Crystal & Space group & Case & Method & Remark & Result & experimental value \\
\hline
Sc$_2$Cu$_2$Zn$_3$ & C2/m, No. 12 & gallium incorporated on the zinc sublattice (12-fold site), 1 of 12 replaced & r2SCAN+rVV10 & doubtful: it includes the strain energy of another functional's geometry & energy of substitution -0.36 eV & - \\
Mo$_8$P$_5$ & Pm, No. 6 & neutral molybdenum monovacancy (site 5 of 8), 26-atom supercell, Mo-rich conditions & PET-MAD-S 1.6 (machine-learned potential) & - & energy of formation 1.20 eV & - \\
CaY$_2$ZrP$_4$ & P2/m, No. 10 & scandium incorporated on the zirconium sublattice, 1 of 4 replaced & PET-OMat-S (machine-learned potential) & - & energy of substitution 0.30 eV & - \\
SrB2PbO6 & R-3 & neutral O vacancy, 40-atom cell & DD-RSH-CAM & doubtful & calculated largest energy gap near the Fermi level 3.823 eV & - \\
Rb$_2$PdH$_4$ & I4/mmm, No. 139 & - & r²SCAN & - & elastic constant C$_{44}$ 6.74 GPa; Poisson's ratio (Voigt–Reuss–Hill average) 0.298; longitudinal sound velocity v$_l$ (polycrystalline) 2.724 km/s; S-wave velocity of the polycrystalline material 1.461 km/s; θ$_D$ from the mean sound velocity 175.3 K & - \\
ZrTiSi & P4/nmm, No. 129 & - & r²SCAN & - & electronic DOS in a window of about ±0.2 eV centered on the Fermi energy 0.825 states/eV per atom & - \\
Ca2LaN2 & R-3m & - & HISS & - & calculated bandgap energy 0.00 eV & - \\
Y2NO & R-3m & As substituting for N, 1 in 7 & HSE06 & - & energy of substitution 2.95 eV & - \\
SrAl$_4$O$_7$ (strontium dialuminate) & C2/c, No. 15 & phosphorus incorporated on the aluminum sublattice (site 2 of 2), 1 of 16 replaced & PBEsol & - & energy of substitution 4.46 eV & - \\
anatase (titania) & - & (101) slab, 14.0 Å thick film & PBEsol & - & γ$_{surf}$ 0.58 J/m² & TiO2 (anatase, I41/amd): mean surface energy = 0.7 J/m² \\
Nb$_4$W$_3$ & - & (0001)-oriented slab, ~13 Å thick ({111} of the parent cubic lattice), outermost W replaced by Cr & PBEsol & - & workfunction 4.28 eV & - \\
AlCu & P2$_1$/m, No. 11 & (010) slab, 8.0 Å thick film & vdW-DF-C09 & - & electronic DOS in a window of about ±0.2 eV centered on the Fermi energy 0.338 states/eV per atom & - \\